Computed values

r²SCAN+rVV10 gives the HfCoNiGa(110) surface in F-43m, #216 (4.2 Å film) (remark: doubtful: it includes the strain energy of another functional's geometry) a surface energy of 2.21 J/m^2.
PET-MAD-S 1.6 (machine-learned potential) gives the La3ZnIn2(11-20) surface in P-3m1, #164 (8.1 Å film) a surface energy of 0.84 J/m^2.
HSE06 hybrid DFT gives the Zr3Rh2PdAl3(10-10) surface in P-62m, #189 (18.5 Å film) (remark: doubtful: it includes the strain energy of another functional's geometry) a surface energy of 2.20 J/m^2.
r2SCAN meta-GGA gives the ordered CaGa1.5Al0.5(010) surface in Cm, #8 (4.5 Å film) a surface energy of 0.96 J/m^2.
HISS predicts that the (100) surface of Ca2Pd2Cu in Immm (6.4 Å film) (remark: doubtful: it includes the strain energy of another functional's geometry) has a surface energy of 0.98 J/m^2.
r2SCAN meta-GGA gives the RhCo2(001) surface in P4/nmm, #129 (10.4 Å film) (remark: doubtful: it includes the strain energy of another functional's geometry) a surface energy of 2.13 J/m^2.
DFT (PBEsol) gives the LaScNi2Ga2(10-10) surface in P-3m1, #164 (7.4 Å film) (remark: doubtful: the cells may differ in a second way, such as a distortion that only some of them made, so their differences needn't come from the stated change) a surface energy of 1.26 J/m^2.
r²SCAN+SOC gives the LaTi2Ga4(100) surface in I4/mmm, #139 (6.8 Å film) (remark: doubtful: it includes the strain energy of another functional's geometry) a surface energy of 1.41 J/m^2.
HSE06 hybrid DFT predicts that the Pt3Pd2Zn4(11-20) surface in P-3m1, #164 (4.3 Å film) (remark: doubtful: it includes the strain energy of another functional's geometry) has a surface energy of 1.40 J/m^2.
LAK predicts that the (11-20) surface of InGaAl3P5 in R3m (3.9 Å film) (remark: doubtful: it includes the strain energy of another functional's geometry) has a surface energy of 0.72 J/m^2.
r²SCAN+SOC predicts that the Ag2ZnSiS4(010) surface in Pmn2_1, #31 (13.8 Å film) (remark: doubtful: it includes the strain energy of another functional's geometry) has a surface energy of 0.26 J/m^2.
AM05 gives the Fe2Co2Ni(11-20) surface in R3m, #160 (3.7 Å film) (remark: doubtful: it includes the strain energy of another functional's geometry) a surface energy of 3.11 J/m^2.
DFT-LDA predicts that the YAgAl(11-20) surface in P-6m2, #187 (11.4 Å film) (remark: doubtful: it includes the strain energy of another functional's geometry) has a surface energy of 1.42 J/m^2.
HISS predicts that the Zr3Ir(100) surface in I-42m, #121 (13.3 Å film) (remark: doubtful: it includes the strain energy of another functional's geometry) has a surface energy of 2.10 J/m^2.
r2SCAN meta-GGA predicts that the FeN2(010) surface in Pnnm, #58 (4.6 Å film) has a surface energy of 0.70 J/m^2.
DFT (PBEsol) predicts that the Mg4HfAg5(110) surface in P4/mmm, #123 (9.0 Å film) has a surface energy of 1.14 J/m^2.
DFT (PBEsol) gives the VNbO4(100) surface in Cmm2, #35 (13.1 Å film) a surface energy of 0.69 J/m^2.
MACE-MPA-0 (machine-learned potential) predicts that the Na5InO4(010) surface in Pmmn, #59 (11.4 Å film) has a surface energy of 0.65 J/m^2.
SG4 gives the (101) surface of Sr2PdIn2Sn4 in I4/mmm (22.7 Å film) (remark: doubtful: it includes the strain energy of another functional's geometry) a surface energy of 0.64 J/m^2.
HSE06 hybrid DFT gives the ZrTiAs(100) surface in I4/mmm, #139 (5.6 Å film) (remark: doubtful: it includes the strain energy of another functional's geometry) a surface energy of 2.07 J/m^2.
r²SCAN+D3(BJ)-ATM gives the Ti3Al(10-11) surface in P6_3/mmc, #194 (6.7 Å film) a surface energy of 2.48 J/m^2.
GAM gives the (10-10) surface of Cu7Zn2 in P-62m (18.0 Å film) (remark: doubtful: it includes the strain energy of another functional's geometry) a surface energy of 1.19 J/m^2.
SevenNet-l3i5 (machine-learned potential) predicts that the YbNi2Si2(100) surface in I4/mmm, #139 (5.8 Å film) has a surface energy of 1.26 J/m^2.
rMS-RPBEl predicts that the Rb2Te5(110) surface in C2/m, #12 (13.5 Å film) (remark: doubtful: it includes the strain energy of another functional's geometry) has a surface energy of 0.05 J/m^2.
SOGGA predicts that the rock salt ScAs(001) surface (10.8 Å film) has a surface energy of 0.83 J/m^2.
DFT (PBEsol) predicts that the HgZn2S3(11-20) surface in P3m1, #156 (9.7 Å film) has a surface energy of 0.35 J/m^2.
PET-OMat-S (machine-learned potential) predicts that the HfZrTa2Si2(100) surface in I4mm, #107 (7.6 Å film) has a surface energy of 2.30 J/m^2.
HSE06 hybrid DFT gives the NiAuSn2(100) surface in Pmmn, #59 (7.7 Å film) (remark: doubtful: it includes the strain energy of another functional's geometry) a surface energy of 0.71 J/m^2.
DFT (PBEsol) gives the Pd5Ni(101) surface in P4/mmm, #123 (5.3 Å film) a surface energy of 2.04 J/m^2.
DFT (PBEsol) predicts that the Sc3AsSe2(010) surface in C2/m, #12 (17.2 Å film) has a surface energy of 1.27 J/m^2.
r2SCAN meta-GGA gives the (11-20) surface of TiCo2Al2 in R3m (8.2 Å film) (remark: doubtful: it includes the strain energy of another functional's geometry) a surface energy of 1.51 J/m^2.
HISS gives the LaZrNi2Ge2(11-20) surface in P-3m1, #164 (8.3 Å film) (remark: doubtful: it includes the strain energy of another functional's geometry) a surface energy of 1.75 J/m^2.